Computed values

HSE12 predicts that the (11-20) surface of FeCo6Pd in P3m1 (3.8 Å film) (remark: doubtful: the run may have ended in a false, metastable or unconverged electronic or spin state) has a net magnetic moment of 1.94 μB per atom.

HSE06 hybrid DFT gives the (100) surface of TiWTa2C4 in I-4m2, No. 119 (6.6 Å film) (remark: doubtful: it includes the strain energy of another functional's geometry) a surface energy of 1.63 J/m².

r2SCAN meta-GGA predicts that a neutral missing phosphorus atom (V_P) in KBPO4F in Cc, No. 9 (48-atom cell, from the pure elements) has a formation energy of 12.21 eV.

r2SCAN meta-GGA gives a neutral Cu vacancy in Sr3Rh7Cu2 in C2/m (36-atom cell) a density of states within about 0.4 eV of the Fermi level of 1.067 states/eV per atom.

Measurements on bulk AgGaP2Se6 (β, trigonal) find a band gap of 1.91 eV. rev-vdW-DF2 predicts that a sheet of AgGaP2Se6 in P-31c (1 layer) has a calculated band gap of 0.92 eV.

vdW-DF gives the (11-20) surface of CaPtP in P-6m2 (16.1 Å film) a work function of 3.55 eV.

DFT (PBEsol) predicts that a 2D slab of WSTe in P63mc, No. 186 (2 layers) (remark: doubtful: the gap is so narrow that the bands may be crossed or inverted) has a calculated band gap of 0.10 eV.

HSE06+D3(BJ) predicts that a neutral missing selenium atom (V_Se) (site 3 of 3) in Hf2Se3Te in P2/m, No. 10 (24-atom cell, from the pure elements) (remark: doubtful: it includes the strain energy of another functional's geometry) has a formation energy of 4.68 eV.

r²SCAN+SOC predicts that the (10-10) surface of SnIrLa in P-62m, No. 189 (19.3 Å film) has a work function of 2.81 eV.

AM05 predicts that mercury incorporated on the copper sublattice (Hg_Cu) in quadruple perovskite Cu3Fe4LuO12 (1 in 6) (remark: doubtful) has a spin polarisation near the Fermi level of -26.15 %.

r2SCAN meta-GGA gives IrTi4Zr in C2/m, No. 12 a density of states within about 0.2 eV of the Fermi level of 0.978 states/eV per atom.

r2SCAN meta-GGA gives gallium incorporated on the aluminum sublattice (Ga_Al) in AlCuAg2 in P4mm, No. 99 (1 in 8) a substitution energy of 0.35 eV.

r2SCAN meta-GGA gives a neutral zinc antisite on the magnesium site (Zn_Mg) in ZnMg3O4 in P-43m, No. 215 (32-atom cell) a mean outward shift of the defect site's first shell of neighbours of 0.018 Å and a largest shift of a host atom of 0.022 Å.

r2SCAN meta-GGA predicts that bismuth incorporated on the selenium sublattice (Bi_Se) (site 1 of 2) in ZnBeSe2 in Pna21, No. 33 (1 in 16) has a net spin moment of the cell of 1 μB and a largest spin moment on one atom of 0.185 μB.

EAM (force field) gives PtCo5Fe3 in Imm2, No. 44 a shear modulus (Hill average) of 41.19 GPa, a Young's modulus (Hill average) of 114.2 GPa, a highest zone-centre vibration of the computed cell of 272.0 cm⁻¹, a Poisson's ratio (Hill average) of 0.386, a longitudinal speed of sound in a polycrystal of 4.583 km/s and a transverse speed of sound in a polycrystal of 1.972 km/s.

DFT (PBEsol) gives K2Li3Br5 in C2/m a mean electron effective mass of 0.35 electron masses.